Simulation summary

formula; symmetry; case; method; remark; energy measured from that of the P4mm ordering with an unlike-pair fraction of 50% [meV atom⁻¹]
Ge3O8Sn5; #99; P4mm order with 17% unlike pairs; SCAN; doubtful: it includes the strain energy of another functional's geometry; 1.765